First-principles data

We ran optB86b-vdW on ScInS3 (Cmc21) and found that its ΔH_f is -1.28 eV per atom. We ran r²SCAN on the barium zirconium nitride BaZrN2 (P4/nmm, tetragonal) and found that its ΔH_f is -1.53 eV per atom. When Sn8Fe7MgCu16Se32 (I-42m, tetragonal) is calculated with r²SCAN, the ΔH_f is -0.39 eV per atom. We ran DFT-LDA on the Mo-Ru compound MoRu3 (P-6m2, hexagonal) and found that its ΔH_f is 0.04 eV per atom. When Ba3SmIr2O9 (P63/mmc) is calculated with r²SCAN, the ΔH_f is -2.34 eV per atom. We ran r²SCAN on the tungsten cobalt boride W3CoB3 (Cmcm, orthorhombic) and found that its ΔH_f is -0.42 eV per atom. We ran r²SCAN on the molybdenum zinc nitride Mo8Zn56N (F-43m, cubic) (spin-restricted) and found that its ΔH_f is 0.02 eV per atom. We ran r²SCAN on the silver gold telluride AgAuTe4 (P2/c, monoclinic) and found that its ΔH_f is -0.09 eV per atom. When Y3MgZn4 (R-3m) is calculated with r²SCAN, the ΔH_f is -0.35 eV per atom. When the cesium sodium arsenide Cs2Na2As (R-3m, rhombohedral) is calculated with r2SCAN+rVV10, the ΔH_f is -0.37 eV per atom. We ran r²SCAN on the hafnium cadmium nitride Hf2CdN (P63/mmc, hexagonal) and found that its ΔH_f is -1.02 eV per atom. When the gold oxide AuO (C2/m, monoclinic) is calculated with r²SCAN, the ΔH_f is -0.07 eV per atom. When Y3Zr2Sb3 (P63/mcm) is calculated with r2SCAN+rVV10, the ΔH_f is -1.05 eV per atom. When L12 AgPt3 is calculated with r²SCAN, the ΔH_f is 0.00 eV per atom. When the barium zirconium titanium oxide Ba4Zr3TiO12 (P4/mmm, tetragonal) is calculated with r2SCAN+rVV10, the ΔH_f is -3.61 eV per atom. When the zirconium aluminum carbide Zr3AlC (Pm-3m, cubic) is calculated with r2SCAN+rVV10, the ΔH_f is -0.61 eV per atom. We ran r²SCAN on the Sc-Ni-Hg compound Sc4Ni2Hg5 (P2/m, monoclinic) and found that its ΔH_f is -0.44 eV per atom. We ran r2SCAN+rVV10 on Li3TeSe3Cl (R3m, rhombohedral) and found that its ΔH_f is -1.04 eV per atom. When In3CuSb2Te2 (P-4m2, tetragonal) is calculated with r2SCANh, the ΔH_f is -0.35 eV per atom. We ran r2SCAN+rVV10 on the gold indium tin antimonide Au4In3Sn2Sb (P3m1, trigonal) and found that its ΔH_f is -0.17 eV per atom. When A15 IrV3 is calculated with r2SCAN+rVV10, the ΔH_f is -0.56 eV per atom. We ran r2SCANh on MgCd7Be8O16 (I-4) and found that its ΔH_f is -2.11 eV per atom. When the Ca-Ti-Ir compound CaTi2Ir2 (I4/mmm, tetragonal) is calculated with r2SCAN+rVV10, the ΔH_f is -0.75 eV per atom. When In2Ag2SiS6 (Cc, monoclinic) is calculated with r²SCAN, the ΔH_f is -0.64 eV per atom.